Computed values

[DFT-r2SCAN] monoclinic HfO2 (P21/c), Se on O's site, charge +2, on the O site with 3 Hf at 2.04 to 2.14 Å, atom: Se with 2 O at 1.92 to 2.34 Å and 8 Hf at 2.53 to 3.47 Å, part of the defect: Bader charge of Se (ground state) = -0.10 e
[DFT-r2SCAN] 2H-tungsten diselenide, H interstitial (Hᵢ), 2H polytype, at the measured lattice, charge +1, atom: Se with 3 W at 2.53 to 2.55 Å, 2.6 Å from the defect: Bader charge of Se (ground state) = -0.49 e, change in the Bader charge of Se (from the perfect crystal) = 0.05 e
[DFT-r2SCAN] β-silicon nitride, Se substitutional on N (Se_N), charge -3, on the N site with 3 Si at 1.73 to 1.74 Å, atom: Se with 5 Si at 2.30 to 2.90 Å and 6 N at 2.67 to 2.93 Å, part of the defect: Bader charge of Se (ground state) = -1.25 e
[DFT-r2SCAN] GaSb (F-43m), Se on Sb's site at the intrinsic stacking fault on (111), charge +1: Bader charge of Se (on the site nearest the fault plane) = -0.80 e, distance from Se to its nearest atom (on the site nearest the fault plane) = 2.634 Å, Bader charge of Se (far from the fault) = -0.79 e, distance from Se to its nearest atom (far from the fault) = 2.635 Å
[DFT-r2SCAN] indium nitride (InN) (P6₃mc), Se_N at the (101̄0) IDB* inversion domain boundary, defect charge of +1: Bader charge of Se (on the site nearest the fault plane) = -0.97 e, distance from Se to its nearest atom (on the site nearest the fault plane) = 2.536 Å, Bader charge of Se (far from the fault) = -0.95 e, distance from Se to its nearest atom (far from the fault) = 2.558 Å
[DFT-r2SCAN] ZnTe (F-43m), Se on Te's site at the coherent twin boundary on (111), a rotation twin, charge 0: Bader charge of Se (on the site nearest the fault plane) = -0.84 e, distance from Se to its nearest atom (on the site nearest the fault plane) = 2.507 Å, Bader charge of Se (far from the fault) = -0.83 e, distance from Se to its nearest atom (far from the fault) = 2.506 Å, relaxation volume (far from the fault) = -12.5 Å³
[r2SCAN on r2SCAN+rVV10 geometries] clean CoSi₂(111) surface with Si–Co–Si trilayer termination, Se atom (bonded to 2 H, and to Co of the surface) of intact adsorbed H2Se, coverage = 0.91/nm2 (remark: at best metastable, as a reacted form is lower): Bader charge of Se (ground state) = 0.25 e, Bader charge of Se (with the core hole, counting its charge) = 0.14 e, adsorbate's gain of Bader electrons with the core hole (which overstates the charge transfer) = 0.75
[DFT-r2SCAN] gallium nitride (GaN) (P6₃mc), Se substituting for N at the I1 intrinsic stacking fault on (0001), defect charge of +1: Bader charge of Se (on the site nearest the fault plane) = -0.92 e, distance from Se to its nearest atom (on the site nearest the fault plane) = 2.316 Å, Bader charge of Se (far from the fault) = -0.93 e, distance from Se to its nearest atom (far from the fault) = 2.317 Å
[DFT-r2SCAN] Cu (Fm-3m), cleavage through a sheet of Se on Cu sites in the (111) plane, 4.52 Se per nm² or 1 per 4 primitive cells of the plane, neutral cell, cut between atomic planes 2.06 Å apart, with Se in the crystal before cleaving: Bader charge of Se = -0.49 e, shortest Se-Cu distance = 2.527 Å, expansion normal to the sheet = 0.19 Å
[DFT-r2SCAN] carbon (C) (Fd3̄m), substitutional Se solute on the C site at a coherent (111) twin boundary, defect charge of 0: Bader charge of Se (on the site nearest the fault plane) = 0.98 e, distance from Se to its nearest atom (on the site nearest the fault plane) = 1.798 Å, Bader charge of Se (far from the fault) = 1.03 e, distance from Se to its nearest atom (far from the fault) = 1.817 Å, relaxation volume (far from the fault) = 12.9 Å³
[r2SCAN (VASP)] boron phosphide (BP) (F4̄3m), substitutional Se solute on the P site at a coherent (111) twin boundary, rotational twin, charge state +1: Bader charge of Se (on the site nearest the fault plane) = -0.8 e, shortest Se-B distance (on the site nearest the fault plane) = 2.077 Å, displacement of Se off its site (on the site nearest the fault plane) = 0.00 Å, Bader charge of Se (far from the fault) = -0.8 e, shortest Se-B distance (far from the fault) = 2.074 Å, displacement of Se off its site (far from the fault) = 0.00 Å
[r2SCAN (VASP)] ruthenium (Ru) (Fm3̄m), Ru-site Se at the (111) ISF: Bader charge of Se (on the site nearest the fault plane) = -0.3 e, shortest Se-Ru distance (on the site nearest the fault plane) = 2.697 Å, displacement of Se off its site (on the site nearest the fault plane) = 0.05 Å, Bader charge of Se (far from the fault) = -0.4 e, shortest Se-Ru distance (far from the fault) = 2.747 Å, displacement of Se off its site (far from the fault) = 0.00 Å
[r2SCAN (VASP)] silicon carbide (SiC) (P6₃mc), Se substituting for Si at the (0001) single Shockley-type stacking fault, (3,1) in Zhdanov notation,, 4H stacking, Zhdanov indices ordered towards the Si face, total charge 0 e: Bader charge of Se (on the site nearest the fault plane) = 0.4 e, shortest Se-C distance (on the site nearest the fault plane) = 1.943 Å, displacement of Se off its site (on the site nearest the fault plane) = 0.53 Å, Bader charge of Se (far from the fault) = 0.7 e, shortest Se-C distance (far from the fault) = 1.988 Å, displacement of Se off its site (far from the fault) = 0.06 Å
[DFT-r2SCAN] aluminum nitride (AlN) (P6₃mc), substitutional Se on the N site at the (112̄0) prismatic stacking fault, shift vector 1/2[11̄01], supercell charge +1: Bader charge of Se (on the site nearest the fault plane) = -1.67 e, distance from Se to its nearest atom (on the site nearest the fault plane) = 2.259 Å, Bader charge of Se (far from the fault) = -1.69 e, distance from Se to its nearest atom (far from the fault) = 2.278 Å